Compound	Case	Functional	Remark	Mean O-Zr ICOHP (added O bonded to 2 Zr) [eV]	Mean O-Zr bond order ICOBI (added O bonded to 2 Zr)
ZrN(100) from a bare start, with 9.5 N per nm² substituted, each by 2 O	periodic surface cell, 0.84 nm² in area	r²SCAN+rVV10	a rebuilt layer, which a real surface needn't reach; from a provisional projection; the slab may be too thin	-6.39	0.91